First-principles data

Task: estimate the SevenNet-l3i5 (machine-learned potential) result for tetragonal BiHfLiO6Zr (#82).
Answer: formation energy -2.54 eV per atom

Q: What does DFT (LDA) give for tetragonal O6Pb2SnZr (#99)?
A: The formation energy is -2.33 eV per atom.

Task: estimate the DFT-PBEsol result for orthorhombic GaGe2Sb3Se8 (#21).
Answer: formation energy -0.19 eV per atom

Q: What does DFT-r2SCAN give for trigonal BiCl12Cs4V (#164) (remark: doubtful: it includes the strain energy of another functional's geometry)?
A: The formation energy is -1.71 eV per atom.

Task: estimate the DFT-PBE result for hexagonal C2InTa (#186) (remark: doubtful: it includes the strain energy of another functional's geometry).
Answer: formation energy 0.45 eV per atom

Task: estimate the DFT-PBEsol result for orthorhombic ordered Hf0.25Zr0.75N (#65) (remark: doubtful: it includes the strain energy of another functional's geometry).
Answer: formation energy -1.96 eV per atom

Q: What does r2SCAN+rVV10 give for rhombohedral C2CoMnO6 (#148) (remark: doubtful: it includes the strain energy of another functional's geometry)?
A: The formation energy is -1.62 eV per atom.

Q: What does PET-OMat-S (machine-learned potential) give for orthorhombic Cu3Pt3Si2 (#47)?
A: The formation energy is -0.29 eV per atom.

Q: What does DFT-PBE give for tetragonal AlLa2O6Sc (#123) (remark: doubtful: it includes the strain energy of another functional's geometry)?
A: The formation energy is -3.25 eV per atom.

Q: What does PET-OMat-S (machine-learned potential) give for trigonal AsBiGaP (#156)?
A: The formation energy is 0.00 eV per atom.

Task: estimate the vdW-DF2 result for ZrTi5C2N2 (C2).
Answer: formation energy -1.13 eV per atom

Q: What does DFT-r2SCAN give for trigonal ordered Sc0.25Ga0.25Al0.5N (#156) (remark: doubtful: it includes the strain energy of another functional's geometry)?
A: The formation energy is -1.36 eV per atom.

Q: What does DFT-PBEsol give for trigonal MgPbSSe (#156) (remark: doubtful: it includes the strain energy of another functional's geometry)?
A: The formation energy is -0.75 eV per atom.

Task: estimate the WC result for Cs2SnGeBr6 (P4/mmm) (remark: doubtful: it includes the strain energy of another functional's geometry).
Answer: formation energy -1.43 eV per atom

Q: What does DFT-PBE give for orthorhombic CdCo4Ge4Nd2 (#63)?
A: The formation energy is -0.49 eV per atom.

Task: estimate the DFT-PBE result for orthorhombic B2CoFe (#26).
Answer: formation energy -0.37 eV per atom

Task: estimate the DFT-PBEsol result for a sheet of CdCl2.
Answer: formation energy -1.15 eV per atom

Q: What does rSCAN give for orthorhombic HfO8Ti2V (#35) (remark: doubtful: it includes the strain energy of another functional's geometry)?
A: The formation energy is -3.28 eV per atom.

Q: What does MACE-MPA-0 (machine-learned potential) give for trigonal C7GePb8 (#156) (remark: doubtful: it includes the strain energy of another functional's geometry)?
A: The formation energy is 1.30 eV per atom.

Task: estimate the PET-OMat-S (machine-learned potential) result for orthorhombic B4CdOs4Pb (#65).
Answer: formation energy 0.29 eV per atom

Task: estimate the DFT-PBE result for hexagonal C3N3Ru2Ta4 (#189) (remark: doubtful: it includes the strain energy of another functional's geometry).
Answer: formation energy -0.50 eV per atom

Q: What does DFT-PBE give for tetragonal PtS4W (#82)?
A: The formation energy is -0.18 eV per atom.

Task: estimate the MACE-MPA-0+D3(BJ) (machine-learned potential) result for CsLaTe2 (R-3m).
Answer: formation energy -1.48 eV per atom

Task: estimate the MACE-MPA-0 (machine-learned potential) result for tetragonal ordered PbHf0.5Zr0.5O3 (#123).
Answer: formation energy -2.62 eV per atom

Task: estimate the optB88-vdW result for monoclinic Ge4IrPd2Pt (#6).
Answer: formation energy -0.41 eV per atom

Task: estimate the DFT-PBEsol result for CsCl-type HgMn (remark: not the ground state).
Answer: formation energy 0.33 eV per atom
As measured, it has a formation enthalpy of -1 kcal/mol.

Task: estimate the DFT-PBEsol result for hexagonal ordered Ta0.8Nb0.2N (#187).
Answer: formation energy -1.36 eV per atom

Q: What does MACE-MPA-0 (machine-learned potential) give for MoCo4Ni3 (P-4m2)?
A: The formation energy is 0.02 eV per atom.

Task: estimate the AM05 result for orthorhombic Ag6SnZn (#25) (remark: doubtful: it includes the strain energy of another functional's geometry).
Answer: formation energy -0.03 eV per atom

Task: estimate the PET-OMAD-S (machine-learned potential) result for a sheet of PtSn2S6.
Answer: formation energy -0.45 eV per atom

Task: estimate the SevenNet-0 (machine-learned potential) result for rock salt CHf (#225).
Answer: formation energy -1.00 eV per atom
As measured, CHf (Fm-3m) has a formation enthalpy of -230.3 kJ/mol, or -1.193 eV/atom (B1, 298 K).

Task: estimate the optB86b-vdW result for monoclinic ordered Hf0.75Zr0.25S1.5Se0.5 (#6) (remark: doubtful: it includes the strain energy of another functional's geometry).
Answer: formation energy -1.65 eV per atom